AgZn2Ga (R3m) (strained +1.12% in shear between [1-100] and [11-20]) was studied in HISS, where its N(E) within ~0.2 eV of EF equals 0.250 states/eV per atom, its average electron speed at the Fermi level equals 10.78 10⁵ m/s, its E(ε) − E(0) equals 0.175 meV atom⁻¹ and its shear component of the stress tensor equals 0.286 GPa.

AuCuSi (F-43m) was studied in HISS+SOC, where its N(E) within ~0.2 eV of EF equals 0.290 states/eV per atom and its average electron speed at the Fermi level equals 13.48 10⁵ m/s.

Within HISS, CoNiHg2 (P4/mmm) (remark: not the ground state) is found to have a N(E) within ~0.2 eV of EF of 0.301 states/eV per atom, a spin polarization ratio near the Fermi energy of 0.87 % and a largest local spin magnetic moment μ_spin of 1.958 Bohr magnetons.

Within HSE06, V6Sn2O (P-3m1) is found to have a N(E) within ~0.2 eV of EF of 0.386 states/eV per atom.

HfTiNb8 (Cmmm) (+3% (010) biaxial strain) was studied in r2SCAN, where its N(E) within ~0.2 eV of EF equals 1.423 states/eV per atom.

SnHg3Se2Te2 (Fmm2) (same cell size and shape as SnPb3Se2Te2) was studied in PBEsol, where its N(E) within ~0.2 eV of EF equals 0.440 states/eV per atom.

In2GaBSb2P2 (Pmm2) was studied in LDA, where its N(E) within ~0.2 eV of EF equals 0.140 states/eV per atom.

Within r²SCAN+SOC, Mg3Pt2In (P4/mmm) is found to have a N(E) within ~0.2 eV of EF of 0.257 states/eV per atom.